Task: estimate the binary-encounter-Bethe (BEB) theory on G0W0 levels//ωB97X-D3(BJ) result for gaseous GaF3 (name: gallium trifluoride) (remark: not checked against measurements).
Answer: σ<sub>ion</sub> (total, electron impact, 500 eV) 4.11 Å² and σ<sub>ion</sub> (total, electron impact, 1000 eV) 2.71 Å²